First-principles data

Compound	Space group	Theory	Result
HfSnGe₂O₈	Imm2	MACE-MPA-0 (machine-learned potential)	G_H 94.92 GPa; polycrystalline Young's modulus (Hill) 243.1 GPa; Voigt-Reuss-Hill Poisson ratio ν_VRH 0.281; longitudinal acoustic velocity (polycrystalline average) 6.646 km s⁻¹; transverse acoustic velocity v_T in polycrystalline form 3.671 km s⁻¹; θ_D from the mean sound velocity 544.2 K
Fe₅S₄	I4/m	MACE-MPA-0 (machine-learned potential)	G_H 45.52 GPa; polycrystalline Young's modulus (Hill) 114.4 GPa; elastic constant C11 107.7 GPa; elastic constant C12 56.27 GPa; elastic constant C13 57.67 GPa; elastic constant C33 154.7 GPa